| compound | symmetry | system | theory | remark | result |
|---|---|---|---|---|---|
| NaOsO3 | R-3c | - | DFT (r2SCAN) | without LO-TO splitting | top optical phonon 822 cm-1 |
| In3AlSb4 | Pmm2, No. 25 | - | DFT-PBEsol | - | highest zone-centre vibration of the computed cell 299.4 cm⁻¹ |
| NbWTiC3 | Amm2 | - | DFT-PBEsol | without LO-TO splitting | top optical phonon 614 cm-1 |
| CsOsF6 (cesium hexafluoroosmate(V)) | R-3, No. 148 | [1-100] axis strained uniaxially by -1.5% | DFT-PBEsol | without LO-TO splitting | top optical phonon 663 cm-1 |
| Zr3CdC | Pm-3m, No. 221 | - | r2SCAN-L | - | volume 19.1 Å³/atom |
| CsRbHCl | R3m, No. 160 | - | DFT (LDA) | - | shear modulus (Hill average) 8.31 GPa; Young's modulus (Hill average) 21.14 GPa; elastic constant C11 24.56 GPa; elastic constant C12 8.94 GPa; elastic constant C13 12.10 GPa |
| KMgZnBO3Br2 | R3 | - | PBE0 | - | lowest optical phonon at the zone centre (negative if imaginary) 37.63 cm⁻¹ |
| LaFe2C2 | I4/mmm | +4.5% biaxial strain in the (001) plane | DFT-PBEsol | without LO-TO splitting | top optical phonon 577 cm-1 |